Calculated properties

At the r²SCAN+rVV10 level, a surface Mo atom (bonded to O and 10 Mo, and to Co of the adsorbate; 1.1 Å below the adsorbate-free surface's top heavy atom) beside reacted dicobalt hexacarbonyl tert-butylacetylene (rearranged) on O-covered Mo(110) (0.50 ML, threefold sites, 2×1) (adsorbed at a surface density of 0.55 × 10¹⁴ per cm²) (remark: other products may be lower) shows an internuclear distance of the molybdenum-oxygen bond of 2.07 Å, a smallest bonded Mo–Mo distance of 2.59 Å, a longest Mo-Mo bond distance of 3.25 Å and a Mo–Co(ads) bond length of 2.88 Å.